First-principles data

Compound	Theory	Distance to the closest Cu atom at the energetically most favorable site [Å]	Vertical distance above the outermost atom of the clean surface, at the minimum-energy site [Å]	Bader charge at the most stable site [e]	Unsigned Hirshfeld spin moment of the adatom in its ground-state adsorption site [μ_B]
isolated Ti adatom on Cu(111)	r2SCAN+rVV10	2.46	1.92	0.97	1.89